{"formula": "ordered Zr0.5Ti0.5Si", "sg": "Pmn2_1, no. 31", "xc": "PET-MAD-S 1.6 (machine-learned potential)", "isotropic shear modulus μ (Hill approximation) [GPa]": 90.73, "aggregate Young's modulus Y (VRH) [GPa]": 221.4, "ν (Hill average)": 0.220, "longitudinal wave speed cL in a polycrystal [km s⁻¹]": 7.124, "vt (polycrystal) [km s⁻¹]": 4.267, "θD^el [K]": 554.8}
{"formula": "rutile tungsten dioxide", "sg": "P4_2/mnm, no. 136", "case": "-1% isotropic strain within the (100) plane", "xc": "HSEsol+SOC", "computed bandgap energy [eV]": 0.00}
{"formula": "Ca2TiPbO6", "sg": "Fm-3m, no. 225", "xc": "DFT (PBEsol)", "remark": "without LO-TO splitting", "ω_max(Γ) [cm-1]": 836}
{"formula": "Cu2Ag", "sg": "Fd-3m", "xc": "SCAN", "remark": "doubtful: it includes the strain energy of another functional's geometry", "E_form [eV atom⁻¹]": 0.07}
{"formula": "WNb2C3", "sg": "Cm, no. 8", "xc": "HSE06 hybrid DFT", "atomic volume [Å3/atom]": 11.0}
{"formula": "LaCu2B2C", "sg": "I4/mmm, no. 139", "xc": "r2SCAN meta-GGA", "E_form [eV atom⁻¹]": -0.29}
{"formula": "HgSbO2I", "sg": "P2_1/m, no. 11", "xc": "HSE06 hybrid DFT", "remark": "doubtful: it relaxed to a cell whose proportions differ from the given one's by over 8%; without LO-TO splitting", "ω_max(Γ) [cm-1]": 618}
{"formula": "KAgF2", "sg": "P6_3/mmc, no. 194", "case": "+1.5% isotropic strain within the (11-20) plane", "xc": "BLYP", "computed bandgap energy [eV]": 1.68}